| compound | system | theory | remark | result |
|---|---|---|---|---|
| surface step CH3CH2C(O)CHCHCHCHCH* + O* → CH3CH2C(O)CHCHCCHCH* + OH* on the (110) face of molybdenum | - | optB88-vdW//rev-vdW-DF2 | not checked against measurements | reaction energy relative to isolated adsorbed species, without coadsorbate interactions 0.63 eV |
| bare Ru(0001) slab | reaction Ru(chd)(CO)3 → Ru(chd)(CO)2* + CO* (Ru(chd)(CO)3 = tricarbonyl(1,3-cyclohexadiene)ruthenium) at a full inhibitor layer of 3-hexyne (bound by hexyne → C6H9* + ½ H2; 3.2 per nm²), less one molecule per cell,, 1.57 nm² supercell | rev-vdW-DF2//r2SCAN+rVV10 | not checked against measurements; other bonds change too; the inhibitors move aside, over an unknown barrier | reaction energy to the adsorbed products, relative to the separated reactants -2.01 eV |
| CHCCHCHC* fragmentation step giving CCHCHC* + CH* on an Ir(111) slab | - | rev-vdW-DF2 | not checked against measurements | reaction energy relative to isolated adsorbed species, without coadsorbate interactions -0.46 eV |
| methylated a-SiO2 representing SiOCH, with surface densities of 2.8 nm⁻² for Si-CH3 and 1.4 nm⁻² for OH | reaction imidazole → N2C3H3* + H* (by N-H scission, opening one of the surface's Si-O bonds), 1.45 nm² supercell | ωB97M-V//r2SCAN+rVV10 | not checked against measurements; one patch of a glass that a learned potential made; the slab may have a lower form | reaction energy to the adsorbed products, relative to the separated reactants 0.84 eV |
| CCHCHCHCHCO* fragmentation step giving CHCHCHCHC* + CO* on an Rh(111) slab | - | RPBE//rev-vdW-DF2 | not checked against measurements | reaction energy relative to isolated adsorbed species, without coadsorbate interactions -0.84 eV |
| decomposition of adsorbed SiI3N(C(CH3)(NCH(CH3)2))(CH(CH3)2) to adsorbed SiI2N(C(CH3)(NCH(CH3)2))(CH(CH3)2) and an adsorbed iodine atom on the Ni termination of δ-Ni2Si(100) (indexed with b < a < c) | - | RPBE//rev-vdW-DF2 | not checked against measurements; a lower, chelated state may have been missed | reaction energy relative to isolated adsorbed species, without coadsorbate interactions -1.90 eV |
| SiI2CH3* → CH3* + SiI2* on Si-terminated C54-TiSi2(111) | - | r2SCAN+rVV10//rev-vdW-DF2 | not checked against measurements | reaction energy relative to isolated adsorbed species, without coadsorbate interactions 0.30 eV |
| W(110) bearing 3.5 terrace F per nm² | etch step *WOF2 + *F → WOF3(g) (the W is an adatom, and takes F from the terrace), 1.13 nm² surface cell | rev-vdW-DF2//r2SCAN+rVV10 | not checked against measurements | ΔE_r for forming the adsorbed products, before they desorb -0.06 eV; energy of reaction forming the adsorbed product, lowest-energy structure found -0.20 eV |
| Si(100)-(2×1):F with one F on each dimer atom | etch step (*Si)GeF3 + F(g) → *Si• + GeF4(g) (F• breaking the last Ge-Si back bond, from the Ge side; once the site has reacted with 2 F2; Ge in place of the reacting Si atom), 1.18 nm² surface cell | RPBE//r2SCAN+rVV10 | not checked against measurements | ΔE_rxn (separated reactants → separated products) -3.72 eV |
| reaction of CuCl* with H* forming Cu* and HCl* on Cu(111) | - | r2SCAN+rVV10//rev-vdW-DF2 | this method puts whole depositions too far uphill | reaction energy relative to isolated adsorbed species, without coadsorbate interactions 1.54 eV |